Within r2SCAN+rVV10, HfInBiSe (Cmm2) is found to have a computed energy band gap of 0.00 eV.

Ag2Bi4Se7 (P-3m1) was studied in r2SCAN+D4, where its computed energy band gap equals 0.00 eV.

Within r2SCAN+rVV10, LuVBi2 (I4mm) (no spin) is found to have a computed energy band gap of 0.00 eV.

Within r2SCAN+rVV10, BiCuTiO4 (Cmme) is found to have a computed energy band gap of 1.12 eV.